compound, symmetry, system, theory, remark, result
tetragonal NiMgP(1 0 0) surface, P4/nmm, 9.4 Å thick, DFT (r2SCAN), -, avg. NN distance rNN 2.362 Å; film thickness measured between the outermost atomic centers 7.712 Å; shortest interatomic distance d_min 2.201 Å
orthorhombic Sc2Te3(0 0 1) surface, Fddd, 12.2 Å thick, DFT (LDA), doubtful: it includes the strain energy of another functional's geometry, E_surf 0.45 J/m^2
tetragonal AlGa2Ir3(1 0 1) surface, P4/mmm, 8.6 Å thick, HSEsol, -, DOS near EF (about ±0.2 eV) 0.172 states/eV per atom
monoclinic Zn2Cd2Te3S, Cm, -, DFT-PBEsol, -, ΔH_mix relative to CdZnTe2 (P3m1) and CdZnS2 (P3m1) 34.62 meV per atom
Y2ScAg, P4/mmm, "Ta substituting for Sc, 1 in 8", DFT-PBEsol, -, DOS near EF (about ±0.4 eV) 1.281 states/eV per atom
C40 VSi2(11-20) surface, -, 9.8 Å thick, DFT (LDA), -, DOS near EF (about ±0.2 eV) 0.706 states/eV per atom
tetragonal Cu6AgIr, P4/mmm, "neutral Cu vacancy (next to 2 Ag, 8 Cu and 2 Ir), calculated in a cell of 32 atoms", DFT (r2SCAN), -, DOS near EF (about ±0.4 eV) 0.573 states/eV per atom
Ga2SeS, -, "I substitutional on Se in a sheet, 1-in-8 replacement", r²SCAN+D4, doubtful, VBM depth below vacuum 4.60 eV